When the wurtzite AlAs (10-10) surface (P6_3mc) (t_film = 14.0 Å) is calculated with PBE+D3(BJ)+SOC, the E_vac − E_CBM is 3.82 eV. Measurements on AlAs (zincblende, F-43m) find an electron affinity of 3.5 eV (298 K). When a neutral carbon interstitial in tungsten titanium carbide WTi3C4 (R-3m) (32-atom host supercell) is calculated with GGA-PBEsol, the N(E) within ~0.4 eV of EF is 0.296 states/eV per atom. We ran PBE+rVV10L on the bcc Fe (1 1 1) surface (Im-3m) (t_film = 4.0 Å) (remark: doubtful: it includes the strain energy of another functional's geometry) and found that its E_surf is 3.01 J/m². In experiments on Fe (Im-3m), the mean surface energy is 2.1 J/m² (generally measured just below the melting point). When the neutral gold vacancy (3-fold site) in gold lead phosphide Au2PbP2 (Cmcm) (30-atom host supercell) is calculated with GGA-PBEsol, the N(E) within ~0.4 eV of EF is 0.315 states/eV per atom. When Al6P5As (Pm) is calculated with PBE0, the calculated largest Eg near the Fermi energy is 2.789 eV and the calculated E_gap (HOMO-LUMO) is 2.789 eV. When Si3GeO8 (P3m1) is calculated with LDA (remark: doubtful: the cell and its end members may not have kept one structure), the energy of mixing ΔE_mix (reference states: SiO2 and GeO2, both in space group P63/mmc) is 13.67 meV per atom. We ran revPBE+D3(BJ) on the lithium silver fluoride LiAgF2 (R-3m) and found that its calculated smallest valence-to-conduction band gap at the same k-point is 3.211 eV. We ran PBE0@PBE on the beta-Si3N4 (0001) surface (t_film = 7.3 Å) and found that its calculated band-gap energy is 4.01 eV. As measured, bulk Si3N4 (amorphous) has a band gap of 5.0 eV (stoichiometric). When 4H-Ag (P6_3/mmc) is calculated with r²SCAN, the N(E) within ~0.2 eV of EF is 0.267 states/eV per atom and the Fermi velocity averaged over the Fermi surface is 14.28 10⁵ m/s. When the Ga5As2Sb3 (11-20) surface (R3m) (t_film = 6.3 Å) is calculated with GGA-PBEsol, the ionization potential is 4.79 eV. We ran GGA-PBEsol on SnGeSi2O8 (Cmm2) and found that its arithmetic mean of the Voigt and Reuss shear moduli is 146.4 GPa, its Young's modulus (Voigt–Reuss–Hill average) is 366.5 GPa and its Poisson's ratio νH in the Hill approximation is 0.252. We ran r²SCAN on the β-Sn3N4 (0001) surface (t_film = 8.6 Å) and found that its E_surf is 1.84 J/m².